{"compound": "tetragonal Au3SnSb2", "space_group": "I4/mmm, #139", "system": "(100) face, 8.0 Å thick layer", "method": "HISS", "remark": "doubtful: it includes the strain energy of another functional's geometry", "specific surface energy [J/m2]": 0.64}
{"compound": "UIr3", "space_group": "Pm-3m", "system": "(111) surface, 9.2 Å film", "method": "PBEsol", "specific surface energy [J/m2]": 2.42}
{"compound": "rhombohedral KHS", "space_group": "R3m, #160", "system": "(11-20) face, 9.8 Å thick layer", "method": "mBEEF", "specific surface energy [J/m2]": 0.25}
{"compound": "monoclinic Sc2Se3", "space_group": "P2_1/m, #11", "system": "(010) face, 5.7 Å thick layer", "method": "r2SCAN", "specific surface energy [J/m2]": 0.83}
{"compound": "tetragonal Ta4Mn", "space_group": "I4/m, #87", "system": "(110) face, 10.2 Å thick layer", "method": "PBEsol", "specific surface energy [J/m2]": 2.92}
{"compound": "Ca5Ga", "space_group": "P4/mmm", "system": "(101) surface, 10.9 Å film", "method": "PBEsol", "specific surface energy [J/m2]": 0.68}
{"compound": "half-Heusler YbPdBi", "system": "(110) face, 7.0 Å thick layer", "method": "BLYP", "remark": "doubtful: it includes the strain energy of another functional's geometry", "specific surface energy [J/m2]": 0.45}
{"compound": "orthorhombic ZnVO3", "space_group": "Cmcm, #63", "system": "(010) face, 15.2 Å thick layer", "method": "HSE06", "specific surface energy [J/m2]": 0.72}
{"compound": "orthorhombic Mg2ScSn3", "space_group": "Cmmm, #65", "system": "(010) face, 7.1 Å thick layer", "method": "r2SCAN+D3(BJ)-ATM", "specific surface energy [J/m2]": 0.57}
{"compound": "tetragonal InGa2Te4", "space_group": "I-42m, #121", "system": "(101) face, 16.3 Å thick layer", "method": "r2SCAN+SOC", "remark": "doubtful: it includes the strain energy of another functional's geometry", "specific surface energy [J/m2]": 0.23}
{"compound": "monoclinic Ag2Zn3Ga2", "space_group": "C2/m, #12", "system": "(100) face, 8.6 Å thick layer", "method": "r2SCAN+SOC", "remark": "doubtful: it includes the strain energy of another functional's geometry", "specific surface energy [J/m2]": 0.94}
{"compound": "monoclinic La2Ni2Ga", "space_group": "C2/c, #15", "system": "(010) face, 11.0 Å thick layer", "method": "HSE06", "remark": "doubtful: it includes the strain energy of another functional's geometry", "specific surface energy [J/m2]": 1.12}
{"compound": "Zr2GaC", "space_group": "R3m", "system": "(11-20) surface, 6.6 Å film", "method": "HISS", "remark": "doubtful: it includes the strain energy of another functional's geometry", "specific surface energy [J/m2]": 2.08}
{"compound": "tetragonal MgTaPt2", "space_group": "P4/mmm, #123", "system": "(110) face, 12.1 Å thick layer", "method": "r2SCAN", "specific surface energy [J/m2]": 2.06}
{"compound": "Pd8InSn2", "space_group": "Immm", "system": "(001) surface, 18.2 Å film", "method": "N12", "remark": "doubtful: it includes the strain energy of another functional's geometry", "specific surface energy [J/m2]": 1.44}
{"compound": "tetragonal V3Cr2Ru", "space_group": "P4/mmm, #123", "system": "(101) face, 11.0 Å thick layer", "method": "HSE06", "remark": "doubtful: it includes the strain energy of another functional's geometry", "specific surface energy [J/m2]": 3.47}
{"compound": "tetragonal WCr4", "space_group": "I4/m, #87", "system": "(110) face, 13.7 Å thick layer", "method": "vdW-DF-C09", "remark": "doubtful: it includes the strain energy of another functional's geometry", "specific surface energy [J/m2]": 4.10}
{"compound": "monoclinic Cs2AuCuSe2", "space_group": "C2/m, #12", "system": "(010) face, 5.4 Å thick layer", "method": "HSE06", "specific surface energy [J/m2]": 0.16}
{"compound": "Au2GeSb", "space_group": "R-3m", "system": "(11-20) surface, 7.9 Å film", "method": "PBEsol", "specific surface energy [J/m2]": 0.70}
{"compound": "orthorhombic BaMgAl2Si", "space_group": "Imm2, #44", "system": "(100) face, 9.0 Å thick layer", "method": "r2SCAN+D3(BJ)", "remark": "doubtful: it includes the strain energy of another functional's geometry", "specific surface energy [J/m2]": 0.87}
{"compound": "monoclinic B4NP2As", "space_group": "Cm, #8", "system": "(010) face, 4.6 Å thick layer", "method": "PET-MAD-S 1.6 (machine-learned potential)", "specific surface energy [J/m2]": 1.01}
{"compound": "PtGaGe", "space_group": "F-43m", "system": "(110) surface, 6.3 Å film", "method": "r2SCAN+SOC", "specific surface energy [J/m2]": 1.06}
{"compound": "hexagonal La2AuZnSi2", "space_group": "P-6m2, #187", "system": "(11-20) face, 10.6 Å thick layer", "method": "LDA (VWN)", "remark": "doubtful: it includes the strain energy of another functional's geometry", "specific surface energy [J/m2]": 1.43}
{"compound": "tetragonal SrAg2Al2", "space_group": "P4/nmm, #129", "system": "(110) face, 8.8 Å thick layer", "method": "HSE06", "remark": "doubtful: it includes the strain energy of another functional's geometry", "specific surface energy [J/m2]": 0.89}